Simulation summary

silicon dangling bond with three oxygen back bonds near the interface between SiO₂ and Si(001) (model 3), 3.6 Å into the amorphous SiO2 from interface 2, total charge 0, reaction: Si• + H2S → Si-SH + H / RPBE (remark: one path at one site in one model; no saddle lies above both ends; not checked against measurements) / E_TS − E(DB⁰) − E(H₂S, gas): 0.63 eV
dangling bond of N3≡Ga• type near the SiO₂ interface with both polar faces of GaN, 0.7 Å into the GaN from interface 1, the Ga face, (0001), of GaN against SiO2, total charge 0, reaction: among the atoms of Ga• + H2S, a step that breaks Ga-O, Ga-O and S-H and forms Ga-H and Ga-S / r2SCAN+rVV10 (remark: one path at one site in one model; a more direct path may be much lower; the top is that of the reactants' approach, before the bond breaks; not checked against measurements) / E_TS − E(DB⁰) − E(H₂S, gas): 0.80 eV